Calculations on Co2Ca2P2N (C2/m) with r²SCAN yield a site-resolved magnetic moment (Co) of 0.69 μ_B and a site-resolved magnetic moment (N) of 0.16 μ_B.

Calculations on VAg3O4 (Pmn2_1) with r2SCAN shifted to the HSE06 gap yield a zero-frequency electronic refractive index of 2.26, an ε_∞ of 5.12, a n(589 nm) of 2.40, a static electronic birefringence of 0.075, a birefringence (λ = 589 nm) of 0.107 and a threshold energy for direct absorption of 1 per micrometer of 2.72 eV.